Compound & Symmetry & Theory & Theoretical smallest valence-to-conduction band separation at the same k-point [eV] \\
\hline
La$_2$ThSnS$_6$ & #11 & HSE06 & 0.88 \\